r2SCAN predicts that the Σ5 (001) twist grain boundary in fcc Au (remark: this method missed its lab check) has a grain boundary energy of 0.309 J/m² and an area-normalized excess volume of 0.32 angstrom.
transition-state theory on ωB97M-V//r2SCAN+rVV10 predicts that the reaction [C6H6N]* + Hf(MeCp)2Me2 → Me* + [C6H6N]Hf(MeCp)2Me (Hf(MeCp)2Me2 = dimethylbis(methylcyclopentadienyl)hafnium) at a full inhibitor layer of aniline (bound by aniline + OH* → C6H6N* + H2O; 4.2 per nm²) on amorphous HfO₂ film surface with an areal OH density of 6.7/nm² (1.19 nm² cell, gas at 10 Pa) (remark: not checked against measurements; one patch of a glass that a learned potential made; with estimated vibrations) has a k_B T² d ln k_des/dT for the gaseous product at 250 °C of 1.30 eV and a log10 of the first-order rate constant for desorption of the gaseous product in s⁻¹ at 250 °C of 7.4.
transition-state theory on ωB97M-V//r2SCAN+rVV10 gives Mo(CO)6 adsorbed on a full inhibitor layer of trichloro(propyl)silane (bound by Si(nPr)Cl3 + H* → SiC3H7Cl2* + HCl; 2.7 per nm²) on amorphous Al₂O₃ film surface with an areal OH density of 7.2/nm² (1.11 nm² cell) (remark: not checked against measurements; one patch of a glass that a learned potential made; the slab has a lower form; with estimated vibrations) an Arrhenius activation energy for molecular desorption (250 °C) of 0.69 eV, a common logarithm of k_des in s⁻¹ for the molecularly adsorbed species leaving intact at 150 °C of 8.2, a common logarithm of k_des in s⁻¹ for the molecularly adsorbed species leaving intact at 250 °C of 9.8 and a common logarithm of k_des in s⁻¹ for the molecularly adsorbed species leaving intact at 350 °C of 10.8.
LAK on r2SCAN geometries gives an O atom (bonded to 1 In and 2 Ga; 2.26 Å from the defect) at an O vacancy (charge +2; the missing O was bonded to 3 In and 1 Ga; nearest metals In at 2.2 Å, In at 2.3 Å, Ga at 2.3 Å, In at 2.7 Å and In at 3.4 Å) in amorphous InGaZnO₄ quenched at 270 K/ps (remark: such values missed their lab check; a learned potential made the glass; the structure isn't a minimum in HSE06) a ¹⁷O C_Q of 5.42 MHz.
r2SCAN gives V_O + N near the interface of a-SiO₂ on a-InGaZnO₄ (3.3 Å into the amorphous InGaZnO4 from interface 1) (remark: one site in one model; the glass itself may hold the carrier; includes a wider rearrangement of the stack; its depth differs with its charge; the same calculation in HSE06 missed its lab check) a (+1/-1) charge transition level above the VBM of amorphous InGaZnO₄ of 1.22 eV.
DLPNO-CCSD(T)/CBS//B3LYP-D4 plus ωB97M-V/SMD solvation gives Si–O bond cleavage in Si(CH₃)₃-OSi(OH)₃ (silylated oxide or low-k film cluster model) by OH⁻ in aqueous solution (3 further explicit waters, etchant at 1 mol/L, associative path) (remark: this method missed its lab check; the change with temperature is unreliable) a base-10 logarithm of the per-bond Eyring rate in s⁻¹ at 80 °C and an etchant concentration of 1 mol L⁻¹ of 0.0.
ωB97M-V//ωB97X-D3(BJ) gives the gas-phase dissociative ionization e⁻ + InMe(NMe2)2 → In(NMe2)2 + CH3⁺ + 2 e⁻ (remark: not checked against measurements) a thermochemical threshold at 0 K of 12.46 eV.
binary-encounter-Bethe (BEB) theory on Hartree-Fock orbitals with an ωB97M-V threshold gives gaseous RhCp(C2H4)2 (name: (cyclopentadienyl)bis(ethylene)rhodium) (remark: not checked against measurements; Hartree-Fock's electronic state may differ from DFT's) a peak total electron-impact ionisation cross-section of 26.7 Å² and an electron energy at the ionization cross section maximum of 75 eV.